Crystal & Case & Theory & Remark & Log10 of the equilibrium fractional coverage by the intact molecule, ignoring reactions (250 °C) \\
\hline
amorphous SiO$_{2}$ surface with an OH density of 4.1 nm⁻² & tetrakis(ethylmethylamido)hafnium adsorbed on a full inhibitor layer of butylphosphonic acid (bound by BuPO3H2 + OH* → PC4H10O3* + H2O; 3.4 per nm²), 1.45 nm² cell, gas at 10 Pa & transition-state theory on rev-vdW-DF2//r2SCAN+rVV10 & not checked against measurements; one patch of a glass that a learned potential made; the slab has a lower form; with estimated vibrations & -8.8 \\